DFT results

Formula; Symmetry; Theory; a-axis lattice constant [Å]; Lattice constant c [Å]
La6RuIr2Rh; R3; DFT (r2SCAN); 7.224; 19.56
MgPt2Al; I4/mmm; DFT (r2SCAN); 4.096; 7.040